When Sb_Ge in Ni2GeO4 in Fd-3m (1 out of 4) is calculated with BLYP, the net μ_spin per cell is 15.06 μB and the max. atomic spin moment m_s is 1.515 μB. When N_O (site 1 of 5) in Y2GeSiO7 in Cm (1 out of 21) is calculated with r2SCAN+rVV10, the net μ_spin per cell is 1 μB and the max. atomic spin moment m_s is 0.584 μB. We ran PBE on Sn_As in Mg2CaAs2 in P-3m1 (1 out of 12) (remark: doubtful) and found that its net μ_spin per cell is 0.186 μB and its max. atomic spin moment m_s is 0.022 μB. We ran PBEsol+U on Mn_Zn in ZnCdO2 in Cm (+3% biaxial strain in the (10-10) plane (indexed on the ordered cell), 11.1% Mn doping) and found that its net μ_spin per cell is 4.926 μB and its max. atomic spin moment m_s is 4.548 μB. We ran WC on neutral As_In (site 2 of 2) in GaIn4As5 in Cm (30 atoms/cell) and found that its net μ_spin per cell is 0.003 μB and its max. atomic spin moment m_s is 0.001 μB. We ran LDA on neutral Vac_W (site 2 of 4) in W4Se7Te in P3m1 (36 atoms/cell) and found that its net μ_spin per cell is 0.092 μB and its max. atomic spin moment m_s is 0.011 μB. When Sn_Al (site 1 of 3) in Al3GaO6 in R3 (1 out of 12) is calculated with PBE, the net μ_spin per cell is 0.926 μB and the max. atomic spin moment m_s is 0.666 μB. We ran r2SCAN on a neutral Cu interstitial in HfZrN2I2 in R3m (24-atom cell) (remark: doubtful: the moment doesn't fit the electron count, so bands are partly filled on this k-mesh) and found that its net μ_spin per cell is 0.556 μB and its max. atomic spin moment m_s is 0.066 μB.